Simulation summary

With r2SCAN+U and HSE06, we obtain for BaMnO3 [P6_3cm, no. 185] an ε_∞ of 4.52, a lattice contribution to the static dielectric constant of 18.8, a RI of 2.13, a birefringence of 0.494, a reflectance R (hν < E_g) of 0.130 and an electronic part of the polarisability (α_el) of 8.89 Å³ per formula unit.